Calculated properties

## rhombohedral MgIn₂Se₄ (space group R3̄m, rhombohedral)
HSEsol results
calculated min. direct gap: 1.140 eV